First-principles data

Formula, Space group, Method, Energy of mixing from ZnO and CdO in the F-43m structure [meV/atom]
ZnCd3O4, P-43m, PET-MAD-S 1.6 (machine-learned potential), 8.731